Computed values

When the reaction C2H2* → CHC* + H* on Mo(110) is calculated with r²SCAN+rVV10//rev-vdW-DF2 (remark: not checked against measurements), the reaction energy E_rxn, non-interacting separate adsorbates is -0.08 eV.
We ran optB88-vdW//r²SCAN+rVV10 on the reaction HfCp(NMe2)3 → Hf(C5H5)(NMe2)2* + NMe2* (HfCp(NMe2)3 = (cyclopentadienyl)tris(dimethylamido)hafnium) at a full inhibitor layer of (dimethylamino)trimethylsilane (bound by SiMe3(NMe2) → SiC5H14N* + ½ H2; 1.9 per nm²) on clean Ru(0001) (1.57 nm² cell) (remark: not checked against measurements; the inhibitors move aside, over an unknown barrier) and found that its reaction energy from the separated reactants to the adsorbed products is 0.70 eV.